{"formula": "bare (111) face of Pt", "case": "one impact of a neutral 4 eV Xe atom, incident at 45° from the normal, on a line that passes 0.94 Å from Pt at the top and 1.90 Å from Pt at the top, slab at 0 K", "xc": "r2SCAN molecular dynamics", "remark": "not checked against measurements; one trajectory, not a mean", "number of substrate bonds left broken": 0.00}